Calculated properties

one Ir atom on free-standing monolayer 1H-MoS2 with two S vacancies, one in each face and as close as they can be, at 6% biaxial tension (at the transition state for passing through) was studied in r2SCAN+rVV10, where its d⊥ from the sheet mid-plane equals 0.00 Å, its Bader effective charge of Ir, positive for electron loss equals -0.76 e, its Hirshfeld magnetic moment of Ir equals 0.04 μ_B, its total magnetic moment equals 3 μ_B, its shortest Ir–Mo interatomic distance equals 2.37 Å and its structural deformation energy of the sheet equals 0.61 eV.